{"compound": "4H-SiC", "system": "B_C-Sc_Si associate, 4H polytype, charge 0, on the C site with 4 Si at 1.88 to 1.90 Å and the Si site with 4 C at 1.88 to 1.89 Å, atom: Si with 3 C at 1.86 to 1.91 Å and 1 B at 1.91 Å, 1.9 Å from the defect", "method": "r2SCAN ΔSCF", "remark": "such values missed their lab check; the frozen core may make Si's shifts 10 to 20% too large", "core-level Si 2p binding-energy shift (relative to the same site in the perfect crystal) [eV]": -0.30, "core-level Si 2p binding-energy shift (relative to the mean over Si's sites in the perfect crystal) [eV]": -0.31, "initial-state part of the Si 2p shift (relative to the same site in the perfect crystal) [eV]": -0.18, "final-state (screening) part of the Si 2p shift (relative to the same site in the perfect crystal) [eV]": -0.12}
{"compound": "SiO₂ layer on the 4H-SiC(11̄00) surface", "system": "Si atom (bonded to 3 C at 1.87 to 1.99 Å; 1.9 Å from the defect's centre; 1.8 Å into the 4H-SiC from the interface) at a C vacancy (charge 0; 3.7 Å into the 4H-SiC from the interface) in a stack", "method": "HSE06 ΔSCF", "remark": "atoms' shifts narrowly missed their lab check; one small model of the interface; the frozen core made Si's shifts 12% too large in test molecules", "core-level Si 2p binding-energy shift (relative to the same atom without the defect) [eV]": -0.61}
{"compound": "SiO2 on Si(111)", "system": "Si atom (bonded to 1 H at 1.59 Å and 3 Si at 2.33 to 2.34 Å; bonded to the added H; 7.4 Å into the Si from the interface) at interstitial H (charge +1; 9.0 Å into the Si from the interface) in a stack", "method": "HSE06 ΔSCF", "remark": "atoms' shifts narrowly missed their lab check; one small model of the interface; the frozen core made Si's shifts 12% too large in test molecules", "core-level Si 2p binding-energy shift (relative to the same atom without the defect) [eV]": 1.15}
{"compound": "tetragonal HfSiO₄", "space_group": "I4₁/amd", "system": "Si_Hf-Va_O associate, charge -2, atom: Si with 3 O at 1.89 to 2.02 Å, part of the defect", "method": "r2SCAN ΔSCF", "remark": "such values missed their lab check; the frozen core may make Si's shifts 10 to 20% too large", "core-level Si 2p binding-energy shift (relative to the perfect crystal) [eV]": -1.69, "initial-state part of the Si 2p shift (relative to the perfect crystal) [eV]": -1.67, "final-state (screening) part of the Si 2p shift (relative to the perfect crystal) [eV]": -0.02}
{"compound": "SiO₂/Si₀.₇₅Ge₀.₂₅(110) strained to Si", "system": "Si atom (bonded to 4 O at 1.57 to 1.74 Å; 2.3 Å from the defect's centre; 2.3 Å into the amorphous SiO2 from the interface) at interstitial H (charge +1; 1.2 Å into the amorphous SiO2 from the interface) in a stack", "method": "HSE06 ΔSCF", "remark": "atoms' shifts narrowly missed their lab check; one small model of the interface; the frozen core made Si's shifts 12% too large in test molecules; includes this model's interface dipole", "core-level Si 2p binding-energy shift (relative to the mean line inside the Si0.75Ge0.25 without the defect) [eV]": 4.84}